When the reaction N2* → 2 N* on Ru(0001) is calculated with rev-vdW-DF2, the d(N–N) at the saddle point for the bond being cleaved is 1.67 Å, the modulus of the imaginary harmonic frequency of the transition structure on a rigid slab is 637 cm⁻¹, the total net Bader charge of the adsorbed species in the TS geometry is -1.26 e and the zero-point vibrational energy correction to the forward reaction barrier is -0.10 eV.